Calculated properties

compound & space group & system & method & remark & maximum zone-center phonon frequency (no LO-TO splitting) [cm⁻¹] \\
\hline
cubic Fr2LaInI6 & Fm-3m, #225 & - & PET-MAD-S 1.6 (machine-learned potential) & without LO-TO splitting & 128 \\
rhombohedral TaO & R-3m, #166 & under 16 GPa pressure & HISS & without LO-TO splitting & 479 \\
In5As4Sb & R3m & -1.5% uniaxial strain along [11-20] & DFT (PBEsol) & without LO-TO splitting & 217 \\
rhombohedral RbK4CuSb2 & R-3m, #166 & - & DFT (PBEsol) & without LO-TO splitting & 241 \\
V2CuSi & P4/mmm & - & DFT (PBEsol) & without LO-TO splitting & 354 \\
Sr4SiGeO8 & F222 & +1.5% shear strain between [100] and [001] & rigid-ion Morse (force field) & without LO-TO splitting & 880 \\
orthorhombic Rb2LiBi & Cmcm, #63 & (001) plane strained biaxially by -2% & DFT (r2SCAN) & without LO-TO splitting & 421 \\
tetragonal PdNi2Ga & P4/mmm, #123 & fixed PdNi2Al cell & MACE-MPA-0 (machine-learned potential) & without LO-TO splitting & 240 \\